Relaxed structures from a DFT study of OOH adsorbed on Mo(110) precovered with 10.7 O per nm²

They can include metastable forms and reference structures, such as a clean host or a free molecule. Learned potentials proposed many of the starting structures, and made any amorphous part.

A slab (HMo64O14), relaxed in rev-vdW-DF2 with the first 32 atoms held:
79
Lattice="10.9074 0 0 -3.6358 10.2836 0 0 0 22.5" pbc="T T F"
Mo 0 0 6
Mo 2.727 0 6
Mo 5.454 0 6
Mo 8.181 0 6
Mo -0.909 2.571 6
Mo 1.818 2.571 6
Mo 4.545 2.571 6
Mo 7.272 2.571 6
Mo -1.818 5.142 6
Mo 0.909 5.142 6
Mo 3.636 5.142 6
Mo 6.363 5.142 6
Mo -2.727 7.713 6
Mo 0 7.713 6
Mo 2.727 7.713 6
Mo 5.454 7.713 6
Mo 0.909 1.285 8.226
Mo 3.636 1.285 8.226
Mo 6.363 1.285 8.226
Mo 9.089 1.285 8.226
Mo 0 3.856 8.226
Mo 2.727 3.856 8.226
Mo 5.454 3.856 8.226
Mo 8.181 3.856 8.226
Mo -0.909 6.427 8.226
Mo 1.818 6.427 8.226
Mo 4.545 6.427 8.226
Mo 7.272 6.427 8.226
Mo -1.818 8.998 8.226
Mo 0.909 8.998 8.226
Mo 3.636 8.998 8.226
Mo 6.363 8.998 8.226
Mo 9.998 2.567 10.433
Mo 0.95 5.153 10.434
Mo 4.543 10.269 10.428
Mo -0.001 0.008 10.477
Mo 4.59 2.535 10.488
Mo 7.311 2.523 10.455
Mo 1.829 2.553 10.475
Mo -1.773 5.131 10.478
Mo 3.692 5.121 10.487
Mo 6.43 5.099 10.505
Mo -2.703 7.704 10.482
Mo -0.003 7.72 10.47
Mo 2.745 7.707 10.466
Mo 5.485 7.703 10.49
Mo -0.908 10.274 10.47
Mo 1.795 10.267 10.452
Mo 0.835 1.338 12.633
Mo 6.317 1.021 12.679
Mo 8.954 1.203 12.668
Mo 3.587 1.275 12.744
Mo 5.749 3.716 12.731
Mo 2.916 3.87 12.654
Mo 8.501 3.89 12.7
Mo 0.3 3.959 12.675
Mo 4.682 6.318 12.737
Mo 7.396 6.347 12.745
Mo -0.783 6.439 12.739
Mo 1.93 6.387 12.716
Mo 0.904 8.915 12.717
Mo 3.615 8.876 12.65
Mo 6.301 8.94 12.668
Mo -1.871 8.997 12.751
O -0.655 2.409 13.69
O 7.369 2.474 13.687
O 4.183 2.906 13.846
O 4.927 0.285 13.912
O 2.08 0.426 13.868
O 3.258 5.433 13.891
O 6.005 5.366 13.906
O 8.743 5.446 13.936
O 2.265 8.033 13.908
O 4.947 8.008 13.868
O 7.615 8.051 13.885
O 0.531 5.52 14.044
O -0.531 8.065 13.952
O 0.399 5.699 15.68
H 0.132 6.647 15.671

A slab (HMo64O14), relaxed in rev-vdW-DF2 with the first 32 atoms held:
79
Lattice="10.9074 0 0 -3.6358 10.2836 0 0 0 22.5" pbc="T T F"
Mo 0 0 6
Mo 2.727 0 6
Mo 5.454 0 6
Mo 8.181 0 6
Mo -0.909 2.571 6
Mo 1.818 2.571 6
Mo 4.545 2.571 6
Mo 7.272 2.571 6
Mo -1.818 5.142 6
Mo 0.909 5.142 6
Mo 3.636 5.142 6
Mo 6.363 5.142 6
Mo -2.727 7.713 6
Mo 0 7.713 6
Mo 2.727 7.713 6
Mo 5.454 7.713 6
Mo 0.909 1.285 8.226
Mo 3.636 1.285 8.226
Mo 6.363 1.285 8.226
Mo 9.089 1.285 8.226
Mo 0 3.856 8.226
Mo 2.727 3.856 8.226
Mo 5.454 3.856 8.226
Mo 8.181 3.856 8.226
Mo -0.909 6.427 8.226
Mo 1.818 6.427 8.226
Mo 4.545 6.427 8.226
Mo 7.272 6.427 8.226
Mo -1.818 8.998 8.226
Mo 0.909 8.998 8.226
Mo 3.636 8.998 8.226
Mo 6.363 8.998 8.226
Mo 2.727 0.008 10.428
Mo 1.844 10.277 10.437
Mo 4.572 10.261 10.437
Mo -0.876 2.544 10.457
Mo 1.825 2.531 10.453
Mo 4.532 2.581 10.484
Mo 7.265 2.561 10.462
Mo -1.777 5.122 10.505
Mo 0.946 5.131 10.484
Mo 3.642 5.13 10.481
Mo 6.371 5.139 10.473
Mo -2.699 7.694 10.488
Mo 0.025 7.707 10.494
Mo 2.749 7.706 10.47
Mo 5.457 7.708 10.471
Mo 7.261 10.278 10.461
Mo 3.707 1.247 12.638
Mo 6.399 1.243 12.553
Mo 0.147 3.789 12.642
Mo 8.272 3.855 12.636
Mo -1.816 8.963 12.624
Mo 9.09 1.246 12.699
Mo 2.802 3.91 12.724
Mo 4.66 6.414 12.703
Mo 7.377 6.401 12.736
Mo 6.367 8.918 12.708
Mo 0.877 8.979 12.65
Mo 3.605 8.994 12.744
Mo 0.972 1.105 12.784
Mo 5.665 3.859 12.825
Mo -0.776 6.357 12.819
Mo 1.877 6.372 12.755
O 2.306 2.233 13.791
O 5.105 2.221 13.816
O 9.578 2.894 13.814
O 10.449 0.307 13.888
O 7.633 0.397 13.876
O 3.259 5.433 13.9
O 8.679 5.41 13.923
O 5.981 5.464 13.931
O 4.941 8.048 13.914
O -0.511 8.123 13.873
O 2.191 8.082 13.876
O 7.744 8.055 13.88
O 0.523 5.958 14.41
O 0.549 4.48 14.76
H -0.303 4.397 15.258

A slab (HMo64O14), relaxed in rev-vdW-DF2 with the first 32 atoms held:
79
Lattice="10.9074 0 0 -3.6358 10.2836 0 0 0 22.5" pbc="T T F"
Mo 0 0 6
Mo 2.727 0 6
Mo 5.454 0 6
Mo 8.181 0 6
Mo -0.909 2.571 6
Mo 1.818 2.571 6
Mo 4.545 2.571 6
Mo 7.272 2.571 6
Mo -1.818 5.142 6
Mo 0.909 5.142 6
Mo 3.636 5.142 6
Mo 6.363 5.142 6
Mo -2.727 7.713 6
Mo 0 7.713 6
Mo 2.727 7.713 6
Mo 5.454 7.713 6
Mo 0.909 1.285 8.226
Mo 3.636 1.285 8.226
Mo 6.363 1.285 8.226
Mo 9.089 1.285 8.226
Mo 0 3.856 8.226
Mo 2.727 3.856 8.226
Mo 5.454 3.856 8.226
Mo 8.181 3.856 8.226
Mo -0.909 6.427 8.226
Mo 1.818 6.427 8.226
Mo 4.545 6.427 8.226
Mo 7.272 6.427 8.226
Mo -1.818 8.998 8.226
Mo 0.909 8.998 8.226
Mo 3.636 8.998 8.226
Mo 6.363 8.998 8.226
Mo 1.834 2.572 10.43
Mo -3.627 10.266 10.433
Mo -0.866 2.537 10.495
Mo 7.32 2.535 10.492
Mo 4.57 2.557 10.458
Mo -1.768 5.109 10.496
Mo 0.932 5.132 10.485
Mo 3.65 5.14 10.45
Mo 6.385 5.124 10.48
Mo -2.699 7.692 10.461
Mo 0.03 7.693 10.472
Mo 2.734 7.71 10.482
Mo 5.462 7.697 10.451
Mo -0.896 10.277 10.472
Mo 1.847 10.261 10.469
Mo 4.569 10.26 10.491
Mo 3.7 1.277 12.561
Mo -1.782 8.948 12.563
Mo 9.2 1.137 12.747
Mo 1.009 1.224 12.716
Mo 8.331 3.744 12.729
Mo 0.172 3.811 12.743
Mo 2.881 3.83 12.695
Mo 5.566 3.825 12.658
Mo 7.336 6.324 12.653
Mo 1.9 6.382 12.726
Mo 4.61 6.38 12.711
Mo 3.711 8.937 12.732
Mo 6.443 8.856 12.7
Mo 0.927 8.987 12.742
Mo 6.414 1.27 12.751
Mo -0.883 6.388 12.785
O 10.697 0.115 13.873
O 7.755 0.311 13.91
O 4.91 0.408 13.866
O 1.606 2.758 13.876
O 9.656 2.804 13.867
O 6.827 2.905 13.891
O 3.24 5.411 13.909
O 5.951 5.434 13.854
O 8.62 5.443 13.892
O 2.255 8.048 13.898
O 5.072 7.993 13.909
O -0.562 8.096 13.871
O 0.472 5.449 13.973
O 0.153 5.603 15.766
H 1.098 5.522 16.017

A slab (HMo64O14), relaxed in rev-vdW-DF2 with the first 32 atoms held:
79
Lattice="10.9074 0 0 -3.6358 10.2836 0 0 0 22.5" pbc="T T F"
Mo 0 0 6
Mo 2.727 0 6
Mo 5.454 0 6
Mo 8.181 0 6
Mo -0.909 2.571 6
Mo 1.818 2.571 6
Mo 4.545 2.571 6
Mo 7.272 2.571 6
Mo -1.818 5.142 6
Mo 0.909 5.142 6
Mo 3.636 5.142 6
Mo 6.363 5.142 6
Mo -2.727 7.713 6
Mo 0 7.713 6
Mo 2.727 7.713 6
Mo 5.454 7.713 6
Mo 0.909 1.285 8.226
Mo 3.636 1.285 8.226
Mo 6.363 1.285 8.226
Mo 9.089 1.285 8.226
Mo 0 3.856 8.226
Mo 2.727 3.856 8.226
Mo 5.454 3.856 8.226
Mo 8.181 3.856 8.226
Mo -0.909 6.427 8.226
Mo 1.818 6.427 8.226
Mo 4.545 6.427 8.226
Mo 7.272 6.427 8.226
Mo -1.818 8.998 8.226
Mo 0.909 8.998 8.226
Mo 3.636 8.998 8.226
Mo 6.363 8.998 8.226
Mo 5.453 -0.001 10.449
Mo 4.56 2.544 10.434
Mo -1.753 5.154 10.407
Mo 2.741 7.715 10.443
Mo -0.959 10.278 10.411
Mo 7.219 10.27 10.428
Mo 8.153 0.016 10.515
Mo -0.886 2.542 10.497
Mo 7.31 2.544 10.489
Mo 1.826 2.611 10.498
Mo 3.707 5.12 10.452
Mo 6.431 5.128 10.452
Mo -2.703 7.707 10.478
Mo 0.036 7.719 10.471
Mo 5.455 7.696 10.46
Mo 0.99 5.112 10.559
Mo 3.402 1.104 12.592
Mo 8.656 3.919 12.594
Mo -1.894 8.912 12.647
Mo 0.466 1.07 12.708
Mo 3.123 3.839 12.713
Mo 5.839 3.931 12.657
Mo -0.711 6.326 12.695
Mo 2.065 6.433 12.707
Mo 4.696 6.397 12.663
Mo 7.46 6.364 12.724
Mo 3.569 8.94 12.675
Mo 6.322 8.874 12.677
Mo 0.784 8.978 12.653
Mo 5.99 1.264 12.777
Mo 8.675 1.329 12.981
Mo 0.73 3.99 13.37
O 1.865 2.153 13.527
O 4.577 2.518 13.642
O 7.301 2.731 13.691
O -0.835 2.762 13.702
O -0.572 8.049 13.836
O 7.241 0.243 13.933
O 10.046 0.216 13.896
O 6.025 5.505 13.904
O 8.807 5.47 13.914
O 4.873 7.994 13.877
O 7.68 8.033 13.891
O 2.139 8.068 13.86
O 0.612 5.77 14.074
O 2.343 4.12 14.703
H 2.387 4.985 15.157

A slab (Mo64O12), relaxed in rev-vdW-DF2 with the first 32 atoms held:
76
Lattice="10.9074 0 0 -3.6358 10.2836 0 0 0 22.5" pbc="T T F"
Mo 0 0 6
Mo 2.727 0 6
Mo 5.454 0 6
Mo 8.181 0 6
Mo -0.909 2.571 6
Mo 1.818 2.571 6
Mo 4.545 2.571 6
Mo 7.272 2.571 6
Mo -1.818 5.142 6
Mo 0.909 5.142 6
Mo 3.636 5.142 6
Mo 6.363 5.142 6
Mo -2.727 7.713 6
Mo 0 7.713 6
Mo 2.727 7.713 6
Mo 5.454 7.713 6
Mo 0.909 1.285 8.226
Mo 3.636 1.285 8.226
Mo 6.363 1.285 8.226
Mo 9.089 1.285 8.226
Mo 0 3.856 8.226
Mo 2.727 3.856 8.226
Mo 5.454 3.856 8.226
Mo 8.181 3.856 8.226
Mo -0.909 6.427 8.226
Mo 1.818 6.427 8.226
Mo 4.545 6.427 8.226
Mo 7.272 6.427 8.226
Mo -1.818 8.998 8.226
Mo 0.909 8.998 8.226
Mo 3.636 8.998 8.226
Mo 6.363 8.998 8.226
Mo 0.921 5.141 10.434
Mo 4.551 10.276 10.437
Mo 4.565 2.547 10.474
Mo 7.282 2.534 10.463
Mo 1.813 2.558 10.462
Mo 9.978 2.581 10.486
Mo -1.802 5.132 10.464
Mo 3.665 5.108 10.513
Mo 6.409 5.116 10.489
Mo -2.697 7.695 10.483
Mo 0.001 7.72 10.453
Mo 2.743 7.703 10.488
Mo 5.49 7.696 10.5
Mo -3.61 10.277 10.456
Mo -0.889 10.269 10.45
Mo 1.803 10.28 10.451
Mo 0.938 1.265 12.596
Mo 6.423 1.135 12.71
Mo 9.134 1.188 12.679
Mo 3.646 1.307 12.722
Mo 5.564 3.797 12.731
Mo 8.2 3.797 12.737
Mo 0.117 3.861 12.683
Mo 2.73 3.917 12.683
Mo -0.731 6.426 12.674
Mo 1.888 6.434 12.674
Mo 4.681 6.356 12.742
Mo 3.651 8.943 12.663
Mo 6.334 8.933 12.665
Mo -1.846 8.994 12.738
Mo 0.929 8.977 12.697
Mo 7.395 6.337 12.751
O -0.378 2.244 13.789
O 8.923 5.269 13.838
O 2.174 0.402 13.871
O 5 0.352 13.889
O 7.731 2.198 13.851
O 4.104 2.975 13.854
O 5.981 5.405 13.925
O 3.168 5.5 13.885
O -0.478 8.025 13.886
O 2.27 8.039 13.866
O 4.948 8.045 13.884
O 7.665 8.027 13.88
